Computed values

Crystal & Space group & Method & Magnetic moment per atom [μ_B/atom] \\
\hline
stannite Cu2ZnSiS4 & I-42m & r2SCAN & 0.0 \\
InS & Pnnm & r2SCAN & 0.0 \\